Computed values

formula; method; remark; result
cyclo[CH(O)CHCHCHCHCH]* → C6H6* + O* on Mo(321); harmonic transition-state theory on optB88-vdW//rev-vdW-DF2; the same calculation in rev-vdW-DF2 missed its lab check on barriers; "lg(k_fwd/s⁻¹) at 200 °C 11.9; lg(k_fwd/s⁻¹) at 300 °C 12.2; lg(k_fwd/s⁻¹) at 400 °C 12.5; 300 °C reverse rate constant per site at unit coverages, log10(k/s⁻¹) -2.4"
dissociation of adsorbed HCHO into adsorbed CH2 and O on Ru(0001); harmonic transition-state theory on r2SCAN+rVV10//rev-vdW-DF2; the same calculation in rev-vdW-DF2 missed its lab check on barriers; "lg(k_fwd/s⁻¹) at 200 °C 4.5; lg(k_fwd/s⁻¹) at 300 °C 6.0; lg(k_fwd/s⁻¹) at 400 °C 7.2; 300 °C reverse rate constant per site at unit coverages, log10(k/s⁻¹) -6.7; common logarithm of the reaction probability per molecule striking the surface from the gas at 300 °C 0.0"